Calculations on BaNiRuAs2 in I-4m2, tetragonal with r2SCAN meta-GGA yield a resistivity times mean free path along worst axis of 25.9 ×10⁻¹⁶ Ω m² and a spin polarisation of current of 2 %.

With r2SCAN meta-GGA, we obtain for BaSrMgZn in F-43m, cubic a states at the Fermi level per eV per atom of its element (Ba 5d) of 1.23, a states at the Fermi level per eV per atom of its element (Sr 4d) of 0.83 and a states at the Fermi level per eV per atom of its element (Zn 3d) of 0.005.